1. tetragonal BiCuOTe (P4/nmm, No. 129): r²SCAN with spin–orbit coupling (remark: The undoped crystal's own electrons and holes change the coefficient by 10 μV/K or more up to 10²⁰ per cm³ at 300 K, up to 10²⁰ at 600 K and up to 10²¹ at 900 K, and the second set's often at heavier doping and lower temperature too. Those values, of which some even have their sign reversed, hang on the overlap, and on giving electrons and holes the same relaxation time. r2SCAN can close a real gap. HSE06 gives these bands a gap of 0.20 eV) intrinsic carrier concentration at room temperature 4.2e+19 cm^-3, intrinsic carrier concentration at 600 K 1.1e+20 cm^-3, intrinsic carrier concentration at 900 K 2.2e+20 cm^-3
2. monoclinic Sr₂AgSbO₆ (P2₁/c, No. 14), at 300 kelvin: DFT-r2SCAN a-axis lattice thermal conductivity of a single 100 nm grain 4.0 W/(m K), lattice thermal conductivity κ_L of an individual 100 nm crystallite along the b axis 3.5 W/(m K), intragrain lattice thermal conductivity along c for a grain size of 100 nm 2.9 W/(m K)
3. monoclinic TlSmP₂Se₆ (P2₁, No. 4): r²SCAN+rVV10 and r²SCAN (remark: signs depend on the cell's orientation) piezo coefficient d14 3.8 pC/N, piezo coefficient d16 -4.5 pC/N, piezo coefficient d21 -1.6 pC/N, piezo coefficient d22 -1.6 pC/N, piezo coefficient d23 0.9 pC/N, piezo coefficient d25 5.4 pC/N
4. monoclinic InSbS (C2/m, No. 12), p-type carriers: r²SCAN with spin–orbit coupling (remark: The undoped crystal's own electrons and holes change the coefficient by 10 μV/K or more up to 10¹⁸ per cm³ at 900 K, and the second set's often at heavier doping and lower temperature too. Those values hang on the gap, and on giving electrons and holes the same relaxation time. r2SCAN usually makes a gap too narrow. HSE06 gives these bands a gap of 1.34 eV) Seebeck coefficient at 900 K and a carrier concentration of 1e+18 cm⁻³ 619 μV/K, Seebeck coefficient at 900 K and a carrier concentration of 1e+19 cm⁻³ 434 μV/K, Seebeck coefficient at 900 K and a carrier concentration of 1e+20 cm⁻³ 242 μV/K, Seebeck coefficient at 900 K and a carrier concentration of 1e+21 cm⁻³ 91 μV/K